{"formula": "C9H8BrNO", "sg": "P-1", "xc": "rVV10", "remark": "without LO-TO splitting", "highest phonon wavenumber at q = 0 (without LO–TO splitting) [cm⁻¹]": 3135}
{"formula": "rhombohedral intermetallic Na2K2ZnBi2", "sg": "R-3m, rhombohedral", "xc": "optB88-vdW", "electron band mass [m₀]": 0.14}
{"formula": "tetragonal Au2AsPSe8", "sg": "P-4, tetragonal", "xc": "TM", "remark": "doubtful: it relaxed to a cell whose proportions differ from the given one's by over 8%", "hole effective mass m_h* harmonically averaged over directions [m₀]": 0.526}
{"formula": "Mg3Cd2Zn3O8", "sg": "Cm", "case": "at 3 GPa", "xc": "PET-OMat-S (machine-learned potential)", "V/N [Å³/atom]": 13.1}
{"formula": "monoclinic barium copper bismuth sulfide (BaCuBiS3)", "sg": "P21/m, monoclinic", "xc": "DFT-r2SCAN", "density [g/cc]": 5.533, "⟨d_NN⟩ [Å]": 2.647, "a [Å]": 8.712, "lattice parameter b [Å]": 4.056, "c [Å]": 8.876, "β (conventional cell) [degrees]": 104.4}
{"formula": "Pb2WTiO6", "sg": "C2/m", "xc": "DFT-r2SCAN", "density [g/cc]": 9.810, "⟨d_NN⟩ [Å]": 2.137, "a [Å]": 9.737, "lattice parameter b [Å]": 5.621, "c [Å]": 5.623, "β (conventional cell) [degrees]": 125.3}
{"formula": "orthorhombic intermetallic Fe5Ni3", "sg": "Cmmm, orthorhombic", "xc": "PBEsol+DMFT", "largest paramagnetic-state d-shell local moment at long times [μ_B]": 2.070, "highest instantaneous on-site magnetic moment of the d electrons [μ_B]": 2.506}
{"formula": "orthorhombic intermetallic MnFe3PtNi3", "sg": "Imm2, orthorhombic", "case": "ε_biax = +0.5% in the (001) plane", "xc": "DFT-PBEsol", "V/N [Å³/atom]": 11.5}
{"formula": "monoclinic GaIn2P2As", "sg": "Cm, monoclinic", "xc": "DFT-r2SCAN", "computed smallest valence-to-conduction band gap at the same k-point [eV]": 0.842}
{"formula": "W6Si3C2N", "sg": "P2", "case": "+0.5% biaxial strain in the (001) plane", "xc": "r2SCAN-L", "electronic DOS in a window of about ±0.4 eV centered on the Fermi energy [states/eV per atom]": 0.471}
{"formula": "orthorhombic intermetallic CaMg2Ru", "sg": "Cmcm, orthorhombic", "xc": "SevenNet-l3i5 (machine-learned potential)", "bulk elastic modulus [GPa]": 45}
{"formula": "rhombohedral barium lead scandium oxide (BaPb2Sc4O9)", "sg": "R-3m, rhombohedral", "xc": "mBEEF", "formation energy per atom [eV/atom]": -3.01}
{"formula": "VW3Se8", "sg": "Pmm2", "case": "-1% biaxial strain in the (010) plane", "xc": "rev-vdW-DF2", "electronic DOS in a window of about ±0.4 eV centered on the Fermi energy [states/eV per atom]": 0.357, "strain energy [meV atom⁻¹]": 2.805, "average of the two in-plane principal stresses (tension taken as positive) [GPa]": -2.221}
{"formula": "cubic intermetallic NbGa12", "sg": "Im-3, cubic", "xc": "DFT-HSE06", "electronic DOS in a window of about ±0.4 eV centered on the Fermi energy [states/eV per atom]": 0.357}
{"formula": "cubic mercury indium oxide (HgIn2O4)", "sg": "Fd-3m, cubic", "xc": "BEEF-vdW", "V/N [Å³/atom]": 15.1}
{"formula": "tetragonal iron indium sulfide (FeIn2S4)", "sg": "I-4, tetragonal", "case": "-1.5% biaxial strain parallel to (110), zero out-of-plane strain", "xc": "DFT-PBEsol", "electronic DOS in a window of about ±0.2 eV centered on the Fermi energy [states/eV per atom]": 0.518, "electron spin polarization in an energy window around E_F [%]": -99.97, "largest local spin magnetic moment μ_spin [μ_B]": 3.157, "strain energy [meV atom⁻¹]": 2.883, "average of the two in-plane principal stresses (tension taken as positive) [GPa]": -1.274}